Task: estimate the r2SCAN result for an O atom (bonded to 2 In, 1 Ga and 1 Zn at 1.88 to 2.44 Å) in amorphous In-Ga-Zn oxide (In:Ga:Zn = 1:1:2) (defect-free, quenched sample 5) (remark: such values missed their lab check; a learned potential made the glass).
Answer: ¹⁷O quadrupolar coupling constant C_Q -3.19 MHz and electric-field-gradient (EFG) asymmetry η 0.85

Q: What does LAK on r2SCAN geometries give for an O atom (bonded to 1 Ga and 2 Zn; to 1 In and 2 Zn without the defect; 2.41 Å from the defect) at an O vacancy (charge +2; the missing O was bonded to 2 Ga and 1 Zn; nearest metals Ga at 1.8 Å, Ga at 2.0 Å, Zn at 2.3 Å, Zn at 3.0 Å and Zn at 3.7 Å) in low-density non-crystalline InGaZnO4 (mass density 5.24 g/cm³) (remark: such values missed their lab check; a learned potential made the glass; includes a lasting rearrangement of the glass)?
A: The ¹⁷O quadrupolar coupling constant C_Q is 4.19 MHz.

Q: What does r2SCAN give for an O atom (bonded to 1 Ga and 3 Zn; 3.94 Å from the defect) at interstitial H (charge -1; as a hydroxyl; nearest metals Zn at 2.4 Å, Zn at 2.4 Å, Zn at 2.6 Å, Zn at 2.7 Å and In at 2.7 Å) in amorphous In-Ga-Zn-O (In:Ga:Zn = 1:3:6) (remark: such values missed their lab check; a learned potential made the glass; it may ionize in a larger cell; metals trap two of the electrons, and in HSE06 such forms are almost never as stable as charge +1)?
A: The ¹⁷O quadrupolar coupling constant C_Q is 2.99 MHz and the electric-field-gradient (EFG) asymmetry η is 0.87.

Task: estimate the r2SCAN result for an O atom (bonded to 2 In and 1 Ga; 1.62 Å from the defect) at interstitial H (charge -1; as a hydroxyl; nearest metals In at 2.4 Å, In at 2.6 Å, In at 2.7 Å, In at 2.8 Å and Ga at 3.1 Å) in amorphous In-Ga mixed oxide with a molar In-to-Ga ratio of 2:1 (remark: such values missed their lab check; a learned potential made the glass; metals trap two of the electrons, and in HSE06 such forms are almost never as stable as charge +1).
Answer: ¹⁷O quadrupolar coupling constant C_Q -2.94 MHz and electric-field-gradient (EFG) asymmetry η 0.36

Task: estimate the HSE06 on r2SCAN geometries result for an O atom (bonded to 3 In and 1 Ga at 1.88 to 2.28 Å) in amorphous In-Ga-Zn-O (In:Ga:Zn = 3:1:2) (defect-free quenched configuration #4) (remark: such values missed their lab check; a learned potential made the glass).
Answer: ¹⁷O quadrupolar coupling constant C_Q 3.68 MHz

Q: What does r2SCAN give for an O atom (bonded to 2 In and 1 Ga; 3.02 Å from the defect) at an O vacancy holding one H (charge -1; as H on metal; the missing O was bonded to 2 In and 1 Ga; nearest metals Ga at 1.7 Å, In at 2.3 Å, In at 2.4 Å, Ga at 3.1 Å and In at 3.2 Å) in amorphous In-Ga oxide (In:Ga = 1:1) (remark: such values missed their lab check; a learned potential made the glass; metals trap two of the electrons, and in HSE06 such forms are almost never as stable as charge +1)?
A: The ¹⁷O quadrupolar coupling constant C_Q is 5.77 MHz and the electric-field-gradient (EFG) asymmetry η is 0.40.

Q: What does r2SCAN give for an O atom (bonded to 1 In and 3 Zn; 2.76 Å from the defect) at an O vacancy (charge +2; the missing O was bonded to 1 In, 1 Ga and 2 Zn; nearest metals Zn at 2.0 Å, Zn at 2.3 Å, In at 2.6 Å, Ga at 2.9 Å and Ga at 3.2 Å) in amorphous In-Ga-Zn-O (In:Ga:Zn = 5:1:3) (remark: such values missed their lab check; a learned potential made the glass; includes a lasting rearrangement of the glass)?
A: The ¹⁷O quadrupolar coupling constant C_Q is -2.72 MHz and the electric-field-gradient (EFG) asymmetry η is 0.09.

Task: estimate the HSE06 on r2SCAN geometries result for an O atom (bonded to 2 In and 1 Zn; 2.83 Å from the defect) at interstitial H (charge -1; as H on metal; nearest metals In at 1.8 Å, In at 2.1 Å, Ga at 2.9 Å, In at 3.0 Å and Ga at 3.4 Å) in amorphous In-Ga-Zn-O (In:Ga:Zn = 2:3:1) (remark: such values missed their lab check; a learned potential made the glass; usually not the lowest form at this charge).
Answer: ¹⁷O quadrupolar coupling constant C_Q 5.42 MHz

Task: estimate the HSE06 on r2SCAN geometries result for an O atom (bonded to 3 Ga; 3.75 Å from the defect) at interstitial H (charge -1; as a hydroxyl; nearest metals Ga at 2.0 Å, Ga at 2.5 Å, Ga at 2.5 Å, Ga at 3.1 Å and Ga at 3.7 Å) in a-Ga2O3 (remark: such values missed their lab check; a learned potential made the glass; metals trap two of the electrons, and in HSE06 such forms are almost never as stable as charge +1).
Answer: ¹⁷O quadrupolar coupling constant C_Q 6.31 MHz

Task: estimate the HSE06 on r2SCAN geometries result for an O atom (bonded to 3 In; 2.51 Å from the defect) (the lower in coupling of 2 such) at an O vacancy holding two H (charge 0; as two H on metals; the missing O was bonded to 3 In; nearest metals In at 1.7 Å, In at 2.3 Å, In at 2.3 Å, In at 3.1 Å and In at 3.6 Å) in amorphous In-Ga-Zn-O (In:Ga:Zn = 10:1:1) (remark: such values missed their lab check; a learned potential made the glass).
Answer: ¹⁷O quadrupolar coupling constant C_Q 4.36 MHz

Task: estimate the HSE06 on r2SCAN geometries result for an O atom (bonded to 1 In, 1 Ga and 2 Zn; 2.58 Å from the defect) at interstitial H (charge -1; as H on metal; nearest metals Zn at 1.8 Å, In at 1.9 Å, Ga at 2.7 Å, In at 3.2 Å and Ga at 3.2 Å) in amorphous In-Ga-Zn-O (In:Ga:Zn = 1:3:2) (remark: such values missed their lab check; a learned potential made the glass; usually not the lowest form at this charge).
Answer: ¹⁷O quadrupolar coupling constant C_Q 1.52 MHz

Q: What does LAK on r2SCAN geometries give for an O atom (bonded to 3 In and 1 Zn; 3.50 Å from the defect) at an O vacancy (charge +2; the missing O was bonded to 2 In, 1 Ga and 1 Zn; nearest metals Zn at 2.2 Å, Ga at 2.4 Å, In at 2.4 Å, In at 2.6 Å and Zn at 3.5 Å) in amorphous In-Ga-Zn oxide (In:Ga:Zn = 2:1:1) (remark: such values missed their lab check; a learned potential made the glass; the sign means little, as η is near 1)?
A: The ¹⁷O quadrupolar coupling constant C_Q is 1.53 MHz.

Q: What does HSE06 on r2SCAN geometries give for an O atom (bonded to 3 In and 1 Zn at 2.06 to 2.25 Å) in amorphous In-Zn mixed oxide with a molar In-to-Zn ratio of 1:3 (defect-free quenched configuration #4) (remark: such values missed their lab check; a learned potential made the glass)?
A: The ¹⁷O quadrupolar coupling constant C_Q is 3.61 MHz.

Q: What does LAK on r2SCAN geometries give for an O atom (bonded to 1 Ga and 3 Zn at 1.86 to 2.22 Å) in amorphous Ga-Zn oxide (Ga:Zn = 1:5) (defect-free, quenched sample 2) (remark: such values missed their lab check; a learned potential made the glass)?
A: The ¹⁷O quadrupolar coupling constant C_Q is 3.33 MHz.

Task: estimate the HSE06 on r2SCAN geometries result for an O atom (neighbours Ga at 1.98 Å (which has 6 O), In at 2.06 Å (5 O), In at 2.09 Å (5 O); 3.71 Å from the defect) at an O vacancy holding one H (charge +1; as H on metal; the missing O was bonded to 1 In, 1 Ga and 2 Zn; nearest metals Zn at 1.9 Å, Zn at 2.0 Å, Ga at 2.9 Å, Ga at 3.0 Å and In at 3.7 Å) in amorphous In-Ga-Zn oxide (In:Ga:Zn = 4:2:3) (remark: such values missed their lab check; a learned potential made the glass; includes a lasting rearrangement of the glass).
Answer: ¹⁷O quadrupolar coupling constant C_Q 5.84 MHz and electric-field-gradient (EFG) asymmetry η 0.77

Task: estimate the HSE06 on r2SCAN geometries result for an O atom (bonded to 2 In and 2 Zn; 2.81 Å from the defect) at interstitial H (charge -1; as a hydroxyl; nearest metals In at 2.5 Å, Zn at 2.7 Å, In at 2.8 Å, In at 2.8 Å and In at 3.1 Å) in amorphous In-Ga-Zn-O (In:Ga:Zn = 2:1:3) (remark: such values missed their lab check; a learned potential made the glass; it may ionize in a larger cell; metals trap two of the electrons, and in HSE06 such forms are almost never as stable as charge +1; includes a lasting rearrangement of the glass).
Answer: ¹⁷O quadrupolar coupling constant C_Q 1.15 MHz

Task: estimate the LAK on r2SCAN geometries result for an O atom (bonded to 4 In; 3.84 Å from the defect) at an O vacancy (charge 0; the missing O was bonded to 4 In; nearest metals In at 2.1 Å, In at 2.2 Å, In at 2.6 Å, In at 2.7 Å and Zn at 3.3 Å) in amorphous In-Zn mixed oxide with a molar In-to-Zn ratio of 5:1 (remark: such values missed their lab check; a learned potential made the glass; the structure isn't a minimum in HSE06).
Answer: ¹⁷O quadrupolar coupling constant C_Q -2.58 MHz

Q: What does LAK on r2SCAN geometries give for an O atom (bonded to 2 In and 1 Ga; 3.25 Å from the defect) at interstitial H (charge +1; as a hydroxyl; nearest metals Ga at 2.4 Å, Ga at 2.6 Å, In at 2.7 Å, Ga at 2.9 Å and Ga at 3.6 Å) in amorphous In-Ga mixed oxide with a molar In-to-Ga ratio of 1:5 (remark: such values missed their lab check; a learned potential made the glass)?
A: The ¹⁷O quadrupolar coupling constant C_Q is 5.29 MHz.

Task: estimate the HSE06 on r2SCAN geometries result for an O atom (bonded to 1 Ga and 2 Zn; 2.89 Å from the defect) at interstitial H (charge +1; as a hydroxyl; nearest metals Ga at 2.5 Å, Zn at 2.5 Å, Zn at 2.6 Å, Zn at 2.7 Å and In at 2.8 Å) in amorphous In-Ga-Zn-O (In:Ga:Zn = 1:1:4) (remark: such values missed their lab check; a learned potential made the glass).
Answer: ¹⁷O quadrupolar coupling constant C_Q 4.17 MHz

Task: estimate the LAK on r2SCAN geometries result for an O atom (bonded to 2 In and 1 Ga at 1.86 to 2.13 Å) in amorphous In-Ga-Zn-O (In:Ga:Zn = 2:2:1) (defect-free quenched configuration #5) (remark: such values missed their lab check; a learned potential made the glass).
Answer: ¹⁷O quadrupolar coupling constant C_Q 3.65 MHz

Q: What does HSE06 on r2SCAN geometries give for an O atom (bonded to 3 In and 1 Ga; 3.87 Å from the defect) at an O vacancy holding one H (charge -1; as H on metal; the missing O was bonded to 2 In and 2 Zn; nearest metals Zn at 1.8 Å, In at 2.0 Å, Zn at 2.3 Å, In at 2.7 Å and In at 3.7 Å) in amorphous In-Ga-Zn-O (In:Ga:Zn = 5:1:6) (remark: such values missed their lab check; a learned potential made the glass; it may ionize in a larger cell; metals trap two of the electrons, and in HSE06 such forms are almost never as stable as charge +1)?
A: The ¹⁷O quadrupolar coupling constant C_Q is -1.79 MHz.

Q: What does HSE06 on r2SCAN geometries give for an O atom (neighbours Ga at 1.86 Å (which has 4 O), In at 2.06 Å (6 O), In at 2.17 Å (6 O); 3.73 Å from the defect) at an O vacancy holding one H (charge -1; as H on metal; the missing O was bonded to 3 In and 1 Ga; nearest metals In at 1.6 Å, In at 1.7 Å, In at 2.5 Å, In at 3.3 Å and In at 3.4 Å) in amorphous In-Ga-Zn oxide (In:Ga:Zn = 4:1:1) (remark: such values missed their lab check; a learned potential made the glass; it may ionize in a larger cell; metals trap two of the electrons, and in HSE06 such forms are almost never as stable as charge +1)?
A: The ¹⁷O quadrupolar coupling constant C_Q is 4.71 MHz and the electric-field-gradient (EFG) asymmetry η is 0.35.

Q: What does r2SCAN give for an O atom (bonded to 1 Ga and 3 Zn; to 1 Ga and 2 Zn without the defect; 2.95 Å from the defect) at interstitial H (charge -1; as H on metal; nearest metals Zn at 1.5 Å, Ga at 2.1 Å, In at 3.3 Å, Zn at 3.4 Å and Ga at 3.5 Å) in amorphous In-Ga-Zn-O (In:Ga:Zn = 1:2:1) (remark: such values missed their lab check; a learned potential made the glass; usually not the lowest form at this charge; includes a lasting rearrangement of the glass)?
A: The ¹⁷O quadrupolar coupling constant C_Q is 4.20 MHz and the electric-field-gradient (EFG) asymmetry η is 0.48.